* CO2 (space group Pbcn), at 8 GPa: r2SCAN+D3(BJ) softest optical mode frequency at q = 0 (negative if unstable) -45.92 cm-1
* orthorhombic C2Cl4N3P (space group Cmcm, no. 63), pressurized to 2 GPa: r2SCAN+D3(BJ) softest optical mode frequency at q = 0 (negative if unstable) 44.02 cm-1
* C18H19F2FeN6O3S2 (space group Cc): rVV10 softest optical mode frequency at q = 0 (negative if unstable) 37.22 cm-1
* Y3Ru2Pb (space group P4/mmm): hybrid DFT (HSE06) softest optical mode frequency at q = 0 (negative if unstable) 57.42 cm-1
* hexagonal MnGeN2 (space group P63/mmc, no. 194): HISS softest optical mode frequency at q = 0 (negative if unstable) 65.61 cm-1
* V7Rh (space group Im-3m): PET-OMAD-S (machine-learned potential) softest optical mode frequency at q = 0 (negative if unstable) 172.9 cm-1
* tetragonal Ca-Ag-Bi compound CaAgBi2 (space group P4/nmm, no. 129): DFT (LDA) softest optical mode frequency at q = 0 (negative if unstable) 29.28 cm-1
* trigonal tantalum tungsten molybdenum carbide (TaW4MoC6) (space group P3m1, no. 156): PET-MAD-S 1.6 (machine-learned potential) softest optical mode frequency at q = 0 (negative if unstable) 28.59 cm-1